Compound, Space group, System, Method, Density of states N(E) averaged over approximately EF ± 0.4 eV [states/eV per atom]
PtIn5, I4/mcm, -, HSE06 hybrid DFT, 0.220
S2SiTe3Y6, C2/m, "neutral Si_Te (site 2 of 2), supercell of 36 atoms", HSE06 hybrid DFT, 0.308